According to r²SCAN, the (011) face of CoW₂B₂ [Immm, No. 71] (treated as non-magnetic) has a surface energy per unit area of 3.98 J/m^2.
According to r²SCAN, the (321) face of Zn₃Rh₄Sb [Im3̄m, No. 229] has a surface energy per unit area of 1.77 J/m^2.